First-principles data

Formula & System & Method & Remark & Binding energy of occupied level 28, counted from the highest, with levels of like energy grouped [eV] & Binding energy of occupied level 29, counted from the highest, with levels of like energy grouped [eV] \\
\hline
gaseous GeF(dmamp) & name: (1-dimethylamino-2-methyl-2-propoxo)fluorogermanium & G0W0@ωB97X-D3(BJ)//ωB97X-D3(BJ) & not checked against measurements & 30.3 & 34.1 \\